atomic C adlayer on the Ni/Si-terminated NiSi(010) surface (b < a < c), slab area 1.16 × 10⁻¹⁴ cm² per cell
functional: rev-vdW-DF2
work function at a coverage of 6.9 per nm²: 5.15 eV
mean Bader partial charge summed over each adsorbate, at 6.9 adsorbates per square nanometer: -1.87 e